H$_{2}$O on Ru(0001) bearing a (2×2) quarter layer of O at hcp sites, undissociated, 0.99 molecules/nm²
functional: RPBE
remark: not checked against measurements
ΔE$_{ads}$ (negative means binding): -0.38 eV

an interstitial O2 molecule in amorphous In-Ga-Zn oxide (In:Ga:Zn = 1:2:1), at a site beside a void where it rests at charge 0 as a triplet O2 molecule, with O bonded to no metal, and O bonded to Zn at 2.32 Å
functional: DD-PBE0
remark: a learned potential made the glass; not checked against measurements, and a related check on crystals missed; one site in one model
charge-state transition level (0/2-) under the CBM: 1.20 eV
charge-state transition level (0/-) under the CBM: 1.47 eV
charge-state transition level (-/2-) under the CBM: 0.94 eV